PBEsol predicts that the band of the O-H stretch of weakly hydrogen-bonded OH bonded to Si (one mode per cell) at the reacting site before the step O-H* + O-MoCl4* → (O)2MoCl3* + HCl (earlier: MoCl5 binds at O-H and loses Cl as HCl) on amorphous SiO2 with a surface OH density of 4.1 nm⁻² (computational cell 1.5 nm² in area) (remark: not checked against measurements; one small patch, and a learned potential made the glass) has an infrared intensity (per cell, field normal to the surface) of 100 km/mol.

LC-ωPBE-D3(BJ)/SMD//B3LYP-D4 gives the aqueous cleavage of the Si-O bond of SiF3-OSiH3 (a cluster model of SiO2) by F⁻ with NH4⁺ (3 further explicit waters, etchant at 1 mol/L, its parts already together, associative path) (remark: this method missed its lab check; the change with temperature is unreliable) a log10 of the Eyring rate per bond in s⁻¹ (80 °C, 1 mol/L of preassociated etchant) of 7.6.

RPBE + harmonic transition-state theory on rescaled r2SCAN geometries and vibrations predicts that interstitial B diffusion in ZrSi2 (Cmcm, No. 63) (B on the Si site with that Si atom displaced, slowest direction, along [010]) (remark: not checked against measurements; one saddle of the network is mostly a move of host atoms, with an assumed prefactor; an unconverged hop may be higher; most of the impurity would be trapped at vacancies, so a measured diffusivity would be lower) has a log10 of the diffusivity in m²/s (100 °C) of -21.0, a log10 of the diffusivity in m²/s (400 °C) of -14.3, a log10 of the diffusivity in m²/s (800 °C) of -11.3, an activation energy of diffusion (Arrhenius slope at 400 °C) of 1.09 eV and a log10 of the diffusion prefactor D0 in m²/s (400 °C) of -6.1.

r2SCAN+rVV10//rev-vdW-DF2 gives bond scission SiH3Cl* → SiH2Cl* + H* on Ni/Si-terminated NiSi(111) bearing 1.9 coadsorbed dimethylaminopropoxide (dmap) per nm² (1.54 nm² cell, dmap: 1-dimethylamino-2-propoxide) (remark: the same calculation in rev-vdW-DF2 missed its lab check on clean surfaces' barriers; the layer has a lower arrangement that the search missed; it binds differently on the clean surface; the clean surface's cell may differ in width; the clean surface's value is doubtful) an energy of the transition state less that on the clean surface, both relative to the gas of -0.44 eV.

r2SCAN+rVV10 gives polar orthorhombic (Pca21) HfO2 with Sn on 6.25% of the cation sites ((001) film at 0% biaxial strain, one quasi-random Hf30Sn2O64 cell, uniform polarization reversal with the polar and spacer layers swapping roles) (remark: not checked against measurements) a switching barrier of 82.6 meV per formula unit, an energy of the reversed state relative to the start, with the dopants left in place of 0.0 meV per formula unit and a spontaneous polarization (half the charge switched along c) of 52.5 μC/cm².

r2SCAN gives an O atom (bonded to 3 In and 1 Ga; 2.76 Å from the defect) at an O vacancy (charge +2; the missing O was bonded to 2 In and 1 Ga; nearest metals In at 2.0 Å, In at 2.3 Å, Ga at 2.5 Å, In at 3.1 Å and In at 3.4 Å) in amorphous In-Ga-Zn oxide (In:Ga:Zn = 2:1:1) (remark: not checked against measurements; a learned potential made the glass; includes a lasting rearrangement of the glass; without the cell's charged background, about 0.2 eV higher per unit of positive charge; with the core hole its sign may differ) an initial-state O 1s binding-energy shift (relative to its element's mean in the defect-free film) of 1.26 eV and an initial-state O 1s binding-energy shift (relative to the same atom without the defect) of 0.17 eV.

DD-PBE0 on HSE06 geometries gives F on O's site next to La on Hf's site in monoclinic HfO2 (P21/c) (charge -1, spin 1/2, on the O site with 3 Hf at a mean 2.08 Å, about C1 symmetry, nucleus: Hf with 7 O at 2.05 to 2.23 Å, 3.54 Å from the atom with the most spin) (remark: hardly checked against measurements for such a metal; this charge is never the stable one; the orbital term is left out, and may be large; the isotropic part lacks core polarization) an isotropic ¹⁷⁷Hf hyperfine coupling a of 13.1 MHz and an axial ¹⁷⁷Hf hyperfine coupling b (A∥ = a + 2b) of -0.37 MHz.

r2SCAN + T-matrix and Boltzmann transport predicts that Cr on Si's site in 3C-SiC (F-43m) (charge +1, 1 unpaired electron, no free-carrier scattering, 1e20 defects/cm³) (remark: this method missed its lab check on dopants that give free carriers; the defect's scattering is probably a little low; leaves out scattering by the defect's spin or reorientation) has a mean phonon-defect scattering rate from the force-constant change alone (2 THz) of 0.078 ns⁻¹, a mean phonon-defect scattering rate from the force-constant change alone (3 THz) of 0.41 ns⁻¹, a mean phonon-defect scattering rate from the force-constant change alone (4 THz) of 1.3 ns⁻¹, a mean phonon-defect scattering rate from the force-constant change alone (6 THz) of 7.0 ns⁻¹, a mean phonon-defect scattering rate from the force-constant change alone (8 THz) of 46 ns⁻¹ and a mean phonon-defect scattering rate from the force-constant change alone (12 THz) of 50 ns⁻¹.

rev-vdW-DF2 gives atomic H on PtSi(011), Si termination, axis convention b < a < c, precovered by 5.7 F per nm² (slab area 1.58 × 10⁻¹⁴ cm² per cell) (remark: the surface itself rearranges; the layer rearranges into a lower form than its reference; an adsorbed state may be short-lived) a shortest bond from adsorbate H to surface Pt of 1.62 Å.

RPBE gives Sb_3/RuAl(110) (clean surface) (unreacted with the surface) (remark: the same calculation in r2SCAN+rVV10 missed its lab check) an energy of the heaped or upright form less the flat-lying form of 2.34 eV.

r2SCAN gives W at the coincidence-site interface formed by joining Cu(111) to Ti(0001) (one impurity atom per 0.66 nm², near-coincidence match of 4:3 surface cells, in-plane rotation 30°, misfit accommodated by straining the titanium -0.6% and -0.6%) (remark: this method missed its lab check; an idealized interface, with no sites tried inside the Ti; the conductor would break within itself first) a Rice-Wang change in the work of separation per solute atom (negative if embrittling) (solute on the Cu fracture surface) of 0.89 eV and a change in the work of separation per area (solute on the Cu fracture surface) of 0.21 J/m².

PBE0-D3(BJ)/SMD//B3LYP-D4 with 12 explicit outer waters predicts that the aqueous-phase conversion of [Mn(C2HO4)(H2O)4]⁺ to [Mn(C2O4)(H2O)4] with release of H⁺ (ligand, in any protonation state: oxalate) (remark: the same calculation in ωB97M-V/SMD missed its lab check; the method's mean absolute error on like measurements is 2.2 log units) has a pKa at 25 °C of -1.8.